DFT results

tetragonal FePt4Ni3 (I4/mmm), (100) surface plane, film thickness 3.8 Å by PBEsol+DMFT -> maximum long-time d-shell magnetic moment in the paramagnetic phase 2.995 μB, largest instantaneous d-shell magnetic moment 3.112 μB
orthorhombic Cd3HgSe4 (Pmn2_1), S dopant on a Se site (S_Se) (site 1 of 3), site fraction 1/16 by r²SCAN -> calculated largest E_g near the Fermi energy 0.678 eV, calculated HOMO-LUMO energy gap ΔE_HL 0.678 eV
triclinic Hf4TaSe10 (P-1), La dopant on a Hf site (La_Hf) (site 1 of 2), site fraction 1/8 by SCAN+rVV10 -> density of states within about 0.4 eV of the Fermi energy 0.221 states/eV per atom
Ta5Mo3 (I4mm), V substituting for Ta (site 1 of 4), 1 in 20 by r²SCAN -> lattice parameter along the a axis 4.544 Å, unit cell dimension c 13.07 Å, average distance from the dopant site to its 14 nearest neighbors 2.967 Å, ΔV/V (per-atom volumes) -0.791 %
tetragonal TaNb2MoCo8 (P-4m2), Hf dopant on a Nb site (Hf_Nb), site fraction 1/4 by r²SCAN -> spin polarisation of the electronic states near the Fermi level -10.87 %, maximum local spin moment 1.635 μB
trigonal ZrV3Mo2N6 (P3m1) by HSE06 -> density of states within about 0.4 eV of the Fermi energy 0.364 states/eV per atom, Hill shear modulus 196.0 GPa, Young's modulus (Voigt–Reuss–Hill average) 495.0 GPa, elastic stiffness c11 526.4 GPa, elastic stiffness c12 234.0 GPa, elastic stiffness c13 216.1 GPa
LaAgSeTe (P21/c), Co substituting for Ag, 25% Co by LDA -> total spin magnetic moment of the cell 2 μB, maximum local spin moment 1.649 μB
orthorhombic MgCdZn3Te5 (Imm2), (100) surface plane, film thickness 4.4 Å by HSE06 -> mean nearest-neighbour distance 2.628 Å, distance between the top and bottom atomic planes of the slab 3.066 Å, closest atom–atom distance 2.576 Å
orthorhombic Ta2NbAsP2 (Amm2), (010) surface plane, film thickness 5.0 Å by vdW-DF -> workfunction 4.4 eV
hexagonal Zr6SiSb2 (P-62m), (10-10) surface plane, film thickness 6.5 Å by PBEsol -> E_surf 1.6 J/m²
orthorhombic Nb9Ni2Pt16 (Immm), closely spaced dopants by AM05 -> density of states within about 0.4 eV of the Fermi energy 0.596 states/eV per atom
hexagonal Au2SnBi (P-6m2), (11-20) surface plane, film thickness 6.7 Å by r²SCAN -> mean nearest-neighbour distance 2.819 Å, distance between the top and bottom atomic planes of the slab 4.745 Å, closest atom–atom distance 2.764 Å